Mn2V3O8 [#8] by r2SCAN+U -> volume 11.5 Å³ per atom
KGaTe2 [#140] by r2SCAN+rVV10 -> volume 31.5 Å³ per atom